| Compound | System | Theory | Remark | Result |
|---|---|---|---|---|
| a-InGaZnO (In:Ga:Zn = 1:3:2) | Ga atom (bonded to 4 O; 3.23 Å from the defect) at interstitial H (charge -1; as H on metal; nearest metals Zn at 1.6 Å, In at 2.1 Å, Ga at 2.4 Å, Ga at 3.1 Å and Ga at 3.2 Å) | r²SCAN | not checked against measurements; a learned potential made the glass; usually not the lowest form at this charge; includes a lasting rearrangement of the glass; without the cell's charged background, about 0.2 eV higher per unit of positive charge; with the core hole its sign may differ | initial-state contribution to the Ga 1s binding energy shift from the average over Ga atoms in the defect-free film 0.16 eV; initial-state gallium 1s core-electron binding energy minus that of the same atom without the defect -0.05 eV |
| Na2Si2O5 (amorphous) | reaction Si-O + H2O → Si-OH + H-O of one molecule with one Si-O bond, at one 1.56 Å bond picked as typical, with the attacked Si bonded to 4 O, and the leaving O to 1 Si and 3 Na at angles of 112°, 113° and 144° to the bond, at the transition state | r2SCAN+rVV10 | a learned potential made the glass; other bonds change too; the attacked bond doesn't fully break | Bader charge on the attacked Si atom 3.21 e; atoms-in-molecules (AIM) net charge of the leaving oxygen -1.53 e; partial charge (Bader) on the molecule's O -1.36 e; Bader charge on the transferred H atom 0.65 e |
| gas-phase ion-pair formation e⁻ + YMeCl2 → YCl2⁺ + CH3⁻ + e⁻ | - | CCSD(T)//ωB97X-D3(BJ) | not checked against measurements | thermochemical threshold at 0 K 9.48 eV |
| clean (110) surface of RuAl | surface Ru atom (bonded to 6 Al and 4 Ru, and to 2 Cl of the adsorbate; 0.2 Å above the adsorbate-free surface's top heavy atom) beside reacted InCl3 (split into ClIn (on Ru) and 2 × Cl (on Al and Ru)), at a coverage of 1.00/nm² | r2SCAN+rVV10 | other products may be lower | min. Ru-Al bond distance 2.62 Å; longest Ru–Al bond length 2.71 Å; minimum bond distance r_min(Ru–Ru) 2.89 Å; upper end of the Ru–Ru bond-length range 3.12 Å; shortest Ru–Cl_ads bond distance 2.49 Å; longest Ru–Cl bond length to the adsorbate 2.51 Å |
| a-InGaZnO (In:Ga:Zn = 2:1:2) | O atom (bonded to 2 In, 1 Ga and 1 Zn at 1.93 to 2.25 Å), melt-quench model no. 1, without defects | r2SCAN with semicore states | such values missed their lab check; a learned potential made the glass | ¹⁷O quadrupole coupling C_Q (eQV_zz/h) -1.35 MHz |
| atomic N adsorbed on bare α-Al2O3(0001) | coverage 0.73 per nm² | rev-vdW-DF2//r2SCAN+rVV10 | not checked against measurements | Ead (negative values indicate attraction to the surface) -1.30 eV; adsorption energy referenced to half a gas-phase N2 molecule 3.86 eV |
| an adlayer of Cp on Al/Sc-terminated Al3Sc(111) | 1.16 nm² cell | optB88-vdW//rev-vdW-DF2 | not checked against measurements; the surface itself rearranges | average formation energy per adsorbate at a coverage of 3.4 nm⁻², relative to gas-phase CH4 and H2 4.53 eV |
| Ru(0001), with a quarter layer of O in hcp hollows (2×2) | C atom (in CO; bonded to O, and to Ru of the surface) of reacted COS (split into CO (on Ru) and S (on Ru)), coverage 0.99 per nm² | RPBE ΔSCF on r2SCAN+rVV10 geometries | not checked against measurements; other products may be lower | XPS chemical shift of C 1s vs. C bonded to O and S in the free COS molecule, corrected by adding the adsorbate-free surface's work function -4.57 eV |
| amorphous InGaZnO4 with an amorphous HfO2 overlayer | O atom (bonded to 1 In at 2.14 Å and 3 Hf at 2.21 to 2.40 Å; 1.5 Å into the amorphous HfO2 from the interface) in a stack | r2SCAN ΔSCF on HSE06 geometries | atoms' shifts narrowly missed their lab check; one small model of the interface; the band offset between the layers probably has the wrong sign | O 1s chemical shift from the average binding energy in the bulk-like region of the amorphous InGaZnO4 -0.04 eV |
| the reaction HF* → F* + H* on Si-terminated IrSi(011) (axes b < a < c) | - | r2SCAN+rVV10//rev-vdW-DF2 | the same calculation in rev-vdW-DF2 missed its lab check | activation energy (Ea) relative to the adsorbed reactant state 0.10 eV; apparent activation energy relative to the gas-phase reactant -0.29 eV |
| wurtzite aluminum nitride | beryllium replacing aluminum (Be_{Al}) | r2SCAN with HSE06 band edges | a further charge may be stable; this method missed its lab check | highest stable defect charge state 0.00 e; lower limit of the stable charge states -1 e |
| low-density amorphous structure of InGaZnO4 at 5.53 grams per cubic centimetre | O atom (bonded to 1 Ga and 2 Zn; 2.98 Å from the defect) at interstitial H (charge -1; as H on metal; nearest metals Zn at 1.7 Å, Zn at 1.7 Å, Ga at 3.3 Å, Zn at 3.5 Å and In at 3.7 Å) | LAK on r2SCAN geometries | such values missed their lab check; a learned potential made the glass; usually not the lowest form at this charge | ¹⁷O quadrupole coupling C_Q (eQV_zz/h) 4.35 MHz |
| a-InGaZnO (In:Ga:Zn = 5:1:3) | O atom (bonded to 2 In and 2 Zn; 3.01 Å from the defect) at interstitial H (charge +1; as a hydroxyl; nearest metals Zn at 2.2 Å, Ga at 2.4 Å, In at 2.5 Å, In at 2.8 Å and In at 2.9 Å) | r²SCAN | such values missed their lab check; a learned potential made the glass | ¹⁷O quadrupole coupling C_Q (eQV_zz/h) 2.33 MHz; quadrupole asymmetry parameter η 0.61 |
| gaseous AlCl(NHMe) | name: chloro(methylamido)aluminium | ωB97M-V//ωB97X-D3(BJ) | - | Al 3s contribution to the orbital occupied by the extra electron at the optimized anion geometry 50 %; Al 3p contribution to the orbital occupied by the extra electron at the optimized anion geometry 25 %; Cl 3p contribution to the orbital occupied by the extra electron at the optimized anion geometry 9 %; proportion of the additional electron's orbital in the relaxed negative ion not described by the free atoms' occupied shells 6 %; rms radius of the anion orbital holding the extra electron after geometry relaxation 2.0 Å |
| reaction 3/2 [RhCl3]2(g) + 17/6 Si3H8(g) → Rh3Si4(s) + 9/2 SiCl2(g) + 34/3 H2(g) | - | r2SCAN+rVV10//rev-vdW-DF2 | this method missed its lab check, putting depositions too far uphill | electronic reaction energy ΔEr -10.91 eV; reaction Gibbs energy at 200 °C with all gaseous species at partial pressures of 1 bar -17.55 eV; reaction Gibbs energy at 300 °C with all gaseous species at partial pressures of 1 bar -18.78 eV; reaction Gibbs energy at 400 °C with all gaseous species at partial pressures of 1 bar -20.02 eV |
| diamond cubic silicon | interstitial hafnium (Hf_{i}), charge +1, spin 3/2, about Td symmetry, nucleus: Si with 4 Si at 2.32 to 2.35 Å, 4.84 Å from the atom with the most spin, mean of 4 alike | r2SCAN on HSE06 geometries | the isotropic part lacks core polarization | isotropic part of the ²⁹Si hyperfine tensor -8.17 MHz; b(²⁹Si) (A∥ = a + 2b) -0.28 MHz |